With DFT-LDA, we obtain for tetragonal P42/nmc Hf₀.₅Zr₀.₅O₂ with La and Ta substituting 12.5% and 12.5% of the cations, respectively (stress-free, Hf₁₂Zr₁₂La₄Ta₄O₆₄ SQS supercell, one configuration) (remark: not checked against measurements; the tetragonal cell is distorted, and is tetragonal only on average) a shortest edge length of the pseudo-cubic unit cell of 5.108 Å, a b_pc (a_pc ≤ b_pc ≤ c_pc) of 5.120 Å and a longest pseudocubic lattice parameter of 5.136 Å.

With DFT-LDA, we obtain for the tetragonal P42/nmc phase of ZrO₂ with Si on 6.25% of the cation sublattice and charge-uncompensated vacancies on 3.12% of the O sublattice (stress-free, Zr₃₀Si₂O₆₂ SQS supercell, one configuration) (remark: not checked against measurements) a shortest edge length of the pseudo-cubic unit cell of 5.012 Å, a b_pc (a_pc ≤ b_pc ≤ c_pc) of 5.043 Å and a longest pseudocubic lattice parameter of 5.056 Å.